{"formula": "amorphous InGaZnO₄", "case": "O atom (bonded to 1 In and 2 Ga; 2.49 Å from the defect) at interstitial H (charge -1; as H on metal; nearest metals Ga at 1.9 Å, In at 1.9 Å, Ga at 3.2 Å, Ga at 3.2 Å and Ga at 3.4 Å)", "xc": "r2SCAN", "remark": "such values missed their lab check; a learned potential made the glass; usually not the lowest form at this charge; includes a lasting rearrangement of the glass", "¹⁷O quadrupolar coupling constant C_Q [MHz]": 4.62, "quadrupolar asymmetry": 0.88}